{"formula": "CrNaS₂", "sg": "P-3m1, trigonal", "case": "(11-20) face, 5.3 Å thick film", "xc": "GGA-PBEsol", "net magnetic moment [μB/atom]": 0.50}
{"formula": "GeTe", "case": "slab model of the (11-20) surface, around 8 Å in thickness", "xc": "GGA-PBE", "ionization energy [eV]": 4.78}